IrO2(110)/SmSF(001) interface
functional: r²SCAN+rVV10 with HSE06 band edges
remark: this method failed a lab check: a barrier's change between two metals on one substrate; 4f levels left out
ΦBn: 0.865 eV
ΦBp: 1.17 eV

NbPd3(001) on TiSi(110), fit 3
functional: r²SCAN+rVV10
work of separation W_sep: 3.52 J m-2
minimum atom–atom distance between film and substrate: 2.30 Å
contact potential difference Φ(film) − Φ(substrate): 0.657 eV

TbHg(100)/InGaAs2(001) [zincblende (100)] interface
functional: r²SCAN+rVV10 with HSE06 band edges
remark: this method failed a lab check: a barrier's change between two metals on one substrate; 4f levels left out
ΦBn: -0.0236 eV
ΦBp: 0.583 eV

Sn(100) on NaF(110) (rock salt structure)
functional: r²SCAN+rVV10 with HSE06 band edges
ΦBn: 3.62 eV

LuV on amorphous ZrO2
functional: r2SCAN meta-GGA
remark: a learned potential made the glass
vacuum WF of the gate electrode with the dielectric removed: 3.22 eV
unrelaxed interfacial separation energy per unit area: 4.14 J m-2

InSb/In0.4375Al0.5625As0.125Sb0.875 heterojunction, (001) orientation, at the in-plane lattice constant of InAs0.125Sb0.875
functional: HSE06+SOC
conduction band discontinuity ΔEc (positive if higher in the second layer): 0.397 eV
valence band discontinuity ΔEv (positive if higher in the first layer): 0.171 eV
calculated bandgap of the first layer: 0.104 eV
calculated bandgap of the second layer: 0.672 eV

Cu2SnTe3(121) on ScAlN2(100) [wurtzite (11-20)]
functional: r²SCAN+rVV10
remark: this method failed a lab check: work of separation
work of separation W_sep: 1.21 J m-2

GaN/In0.3125Al0.25Ga0.4375N heterojunction, (10−10) orientation, at the in-plane lattice constant of In0.3125Al0.25Ga0.4375N
functional: HSE06+SOC
conduction band discontinuity ΔEc (positive if higher in the second layer): -0.353 eV
calculated bandgap of the first layer: 2.77 eV
calculated bandgap of the second layer: 2.58 eV

YB6(110) on CdSnP2(110)
functional: r²SCAN+rVV10
minimum atom–atom distance between film and substrate: 1.93 Å
dipole-induced potential shift at the interface: 0.515 eV

P-4m2 InGaP2(100) [zincblende (110)] on F-43m InP(100), fit 2
functional: r²SCAN+rVV10
minimum atom–atom distance between film and substrate: 2.20 Å

VNi3(001)/BaWO4(001) interface
functional: r²SCAN+rVV10 with HSE06 band edges
remark: this method failed a lab check: a barrier's change between two metals on one substrate
ΦBn: 1.25 eV
ΦBp: 4.96 eV

scheelite-type CaMoO4(001) covered by Cu3Au(111)
functional: r²SCAN+rVV10
remark: this method failed a lab check: a work of adhesion's change between two substrates
work of separation W_sep: 0.500 J m-2
work of adhesion (capped at twice the metal surface energy): 0.496 J m-2
θc: 134 degrees

orthorhombic perovskite-type SrHfO3(001) covered by Sr(111)
functional: r²SCAN+rVV10
remark: this method failed a lab check: a work of adhesion's change between two substrates
work of separation W_sep: 0.910 J m-2
θc: 0 degrees

PbS(110) on CuInS2(101)
functional: r²SCAN+rVV10
work of separation W_sep: 0.762 J m-2
minimum atom–atom distance between film and substrate: 2.49 Å
dipole-induced potential shift at the interface: -1.14 eV

2D heterostructure BiTeCl/GaS
functional: r²SCAN+rVV10
interfacial binding energy (Eb): 10.4 meV/Å²
vertical distance between the layers: 3.35 Å
interface dipole (ID): 0.00953 eV

TaO2(100) on Hf(0001)
functional: r²SCAN+rVV10
work of separation W_sep: 3.32 J m-2
minimum atom–atom distance between film and substrate: 1.97 Å
contact potential difference Φ(film) − Φ(substrate): 0.237 eV

MgWO4(010) on LiI(100)
functional: r²SCAN+rVV10
work of separation W_sep: 0.289 J m-2
minimum atom–atom distance between film and substrate: 2.02 Å
dipole-induced potential shift at the interface: -0.372 eV

ZrIrGe (No. 62)
functional: r2SCAN meta-GGA
minimum coincidence cell area on a diamond(001) substrate for lattice mismatch up to 2%: 152 Å²
ε_misfit (best simple match on diamond(001)): 11.9 %

Co2AlSi2(11-20) on TiSi(001)
functional: r²SCAN+rVV10
work of separation W_sep: 2.67 J m-2
minimum atom–atom distance between film and substrate: 2.30 Å
contact potential difference Φ(film) − Φ(substrate): 1.04 eV

Mo(100) on ferroelectric orthorhombic ZrO2(100)
functional: r²SCAN+rVV10
remark: this method failed a lab check: work of separation
work of separation W_sep: 2.44 J m-2

Li2ThPt2 (No. 139)
functional: r2SCAN meta-GGA
K0: 79 GPa

InOCl on antimonene
functional: r²SCAN+rVV10 with HSE06 band edges
remark: this method failed a lab check: barrier for holes
valence band discontinuity ΔEv (positive if higher in the bottom layer): 3.73 eV

KBr(110) on BaO(100)
functional: r²SCAN+rVV10
work of separation W_sep: 0.318 J m-2
minimum atom–atom distance between film and substrate: 2.83 Å
dipole-induced potential shift at the interface: 0.583 eV

Cmcm Pd3Te2(010) on Fm-3m CaO(100)
functional: r²SCAN+rVV10 with HSE06 band edges
remark: this method failed a lab check: a barrier's change between two metals on one substrate
ΦBn: 3.02 eV
ΦBp: 2.30 eV